First-principles data

crystal; system; functional; remark; result
corundum (aluminum oxide); point defect Ta_Al, spin-polarized, total moment 3 μB at charge state -1 and 2 μB at charge state -2; HSE06 hybrid DFT; -; "ΔQ (-1/-2) 6.45 amu^½ Å; maximum atomic displacement between charge states -1 and -2 1.10 Å"
NH2/NH-terminated β-Si3N4(0001) (6.0 NH2 nm⁻², 6.0 NH nm⁻²); "band of the rock of NH2 bonded to N (mixed with the bend of NH bonded to Mo and N; wag of NH2 bonded to two Si; one mode per cell) at the reacting site after the step N-MoF5* + N2H4 → N-MoF4(NHNH2)* + HF (earlier: MoF6 binds at N-H and loses F as HF; one surface proton had also moved), computational cell 1.5 nm² in area"; r2SCAN+rVV10; the product may have lower forms; relative weight of the specified vibration in the band 38 %